Calculated properties

Calculations on Ca3Mg7Pt4 in C2/m with r²SCAN yield an atomic volume of 21 A^3/atom.
Calculations on a (100) slab of monoclinic LaTaO₄ with r²SCAN yield an ionization energy of 6.3 eV.
With r²SCAN, we obtain for the (111) surface of Co2Te3O8 in C2/c (remark: on (111), next to Co) a dissociative adsorption energy of NH₃ (adjacent fragments) with the functional used in this run of 1.51 eV.
With r²SCAN, we obtain for orthorhombic Ti₃Sn a crystal density of 6.03 g/cm^3, a ΔE vs. competing phases of 5 meV per atom, a cohesive energy of 4.67 eV/atom and a total DOS at the Fermi energy of 0.71 per eV per atom. In the lab, Ti3Sn (P63/mmc) shows a density of 6 g/cm³.